{"formula": "MnFe2Al4", "sg": "R-3m", "case": "at p = 5 GPa", "xc": "PBEsol+SOC", "remark": "doubtful", "density of states within about 0.4 eV of the Fermi level [states/eV per atom]": 0.438, "largest spin moment on one atom [μB]": 2.741, "largest orbital moment on one atom, in size [μB]": 0.033}
{"formula": "TaTiIr10", "sg": "Pmmm", "case": "+2% isotropic strain within the (001) plane", "xc": "r²SCAN", "lattice constant a [Å]": 3.947, "lattice constant b [Å]": 3.953, "lattice constant c [Å]": 11.44, "density [g/cm³]": 20.01, "mean distance to the nearest neighbour [Å]": 2.718, "shortest distance from Ti to its first shell of neighbours [Å]": 2.699}